Simulation summary

Compound; Case; Functional; Kinetic energy of Ge along the surface normal at t = 14.46 fs [eV]; Kinetic energy of Ge along the surface normal at t = 30.63 fs [eV]; Kinetic energy of Ge along the surface normal at t = 50.62 fs [eV]; Kinetic energy of Ge along the surface normal at t = 71.95 fs [eV]; Kinetic energy of Ge along the surface normal at t = 96.1 fs [eV]; Kinetic energy of Ge along the surface normal at t = 122.44 fs [eV]
bare Si0.5Ge0.5(100), with buckled dimers (p(2×2)); recoil ejection of Ge from the surface, kick 50° from the outward normal at a random open azimuth to the Ge atom, which has 2 Ge-Ge and 1 Ge-Si bonds to the surface and is outermost, 1.22 nm² cell at 0 K, one trajectory after a recoil of 11.74 eV; r2SCAN molecular dynamics; 4.25; 3.07; 2.21; 1.75; 1.47; 1.16